Task: estimate the optB88-vdW//r²SCAN+rVV10 result for the reaction Hf(NMe2)4 → HfC8H24N4(H)* (in which the surface's O-H bond parts, with what it took from the surface in brackets; Hf(NMe2)4 = tetrakis(dimethylamido)hafnium) at a full inhibitor layer of methanesulfonic acid (bound by MeSO3H + OH* → CH3SO3* + H2O; 4.2 per nm²) on a-HfO2 with an OH site density of 6.7 sites/nm² (in-plane cell area 1.19 nm²) (remark: not checked against measurements; one patch of a glass that a learned potential made; other bonds change too).
Answer: transition-state energy (relative to the separated reactants) 0.63 eV, activation barrier (from the adsorbed state) 1.70 eV and shift of the transition-state energy by the inhibitor (inhibited less uninhibited surface, each at its best site) 2.91 eV

Q: What does RPBE//rev-vdW-DF2 give for Mo(N(CH3)2)2 adsorbed on Si-terminated tetragonal MoSi2(112) precovered with 14.5 Si per nm² (slab cell with a surface area of 1.65 nm²) (remark: the same calculation in rev-vdW-DF2 missed its lab check on clean surfaces; the surface itself rearranges; the search may have missed a lower arrangement of the layer; the clean surface's cell may differ in width)?
A: The change in adsorption energy from the clean surface (positive if weaker) is 1.52 eV.

Task: estimate the DFT (r2SCAN) result for polar orthorhombic (Pca21) HfO2 with Si on 6.25% of the cation sites ((001) film at -3% biaxial strain, one quasi-random Hf30Si2O64 cell, uniform polarization reversal with oxygen crossing the cation planes, through Pbcm) (remark: not checked against measurements).
Answer: switching barrier 156.9 meV per formula unit, energy of the reversed state relative to the start, with the dopants left in place 0.3 meV per formula unit and spontaneous polarization (half the charge switched along c) 73.7 μC/cm²

Q: What does r²SCAN on r²SCAN+rVV10 geometries give for the adsorbed product of the step O-AlCl2* + H2O → O-AlCl(OH)* + HCl (earlier: AlCl3 monomer binds at O-H and loses Cl as HCl) on α-cristobalite SiO2(101) with 4.9 single silanols per nm² (coverage 0.61 per nm²) (remark: the product may have lower forms)?
A: The shift of the vacuum level by the adsorbate (relative to the adsorbate-free surface) is 0.03 eV.